Computed values

With DD-r²SCANH with spin-orbit coupling, we obtain for LiNb₃O₈ in P2₁/c an excess of the least direct gap over the band gap by DD-r2SCANH of 0.05 eV.
Calculations on BaCu₂O₃ in Cmmm with r²SCAN+U yield a density of 5.78 g/cm³ and an energy above competing phases of 13 meV/atom.
With DFT (r2SCAN), we obtain for Zr₃BeO in Cmcm a shear modulus of 80 GPa and a Young's modulus of 201 GPa.
With DFT (r2SCAN), we obtain for Sc₂IrIn in Fm-3m a volume of 19.1 Å³/atom.
With HSE06 with spin-orbit coupling, we obtain for KCu₂NbSe₄ in Ama2 a share of Rashba's pattern in the valence edge's spins in HSE06 of 0.00 %.
With r²SCAN+rVV10, we obtain for stannite Cu₂ZnGeTe₄ a width of the hyperbolic range of photon energy of 0.00 eV, a chroma C* of 5, a lightness L* of 64, a redness a* of -4, a yellowness b* of -4 and a share of sunlight that a flat surface absorbs of 66 %.
Calculations on Ta₃Se₂ in I4/mmm with Ziman's formula (on r²SCAN's electron-phonon coupling, with PBEsol's spin-orbit correction) yield a rise of the phonon-limited resistivity with temperature at 300 K in r2SCAN, with any correction for spin-orbit coupling of 0.353 % per K.
Calculations on AgMg₂GaSe₄ in I-42m with AMSET without the carriers' screening of phonons (r²SCAN's bands fitted to HSE06's, with spin-orbit coupling) yield a mobility of electrons at 900 K by AMSET of 61 cm²/(V s), a peak power factor with electrons at 900 K by AMSET of 4.8 μW/(cm K²), a Seebeck coefficient with 10¹⁹ electrons per cm³ at 900 K by AMSET of -227 μV/K, a peak figure of merit with electrons at 900 K for an assumed lattice of 0.34, a mobility of electrons at 900 K by AMSET along the second-best axis of 60 cm²/(V s) and a rate at which polar phonons scatter electrons in the pure crystal at 900 K of 131.7 per ps.
With r²SCAN+rVV10, we obtain for Zn₅In₂Te₈ (051) in C2 a surface energy of 0.49 J/m2.
Calculations on Ba₂LuCuO₄ in P4/mmm with DFT (r2SCAN) yield a formation energy of -2.73 eV/atom.
Calculations on ZrSb in P2₁3 with DFT (r2SCAN) yield a density of 7.75 g/cm³, an energy above competing phases of 9 meV/atom, a cohesive energy of 4.92 eV/atom and a states at Fermi level of 0.44 per eV per atom.
With r²SCAN+rVV10, we obtain for Bi₃SbSe₆ in P2₁/m a density of 7.20 g/cm³, an energy above competing phases of 9 meV/atom and a cohesive energy of 3.06 eV/atom.